Calculated properties

When a vacancy of C next to a vacancy of Si in 4H-SiC [P63mc] (on the quasi-cubic site of C and the quasi-cubic site of Si, net spin 1 μB at charge -1 and 0 μB at charge -2, in a metastable form at charge -2) is calculated with r2SCAN + one-dimensional multiphonon theory with HSE06 coupling (remark: such values missed their lab check badly, and real capture can be far faster), the direct MPE electron capture cross section at 300 K (initial charge -1) is 2.4e-18 cm².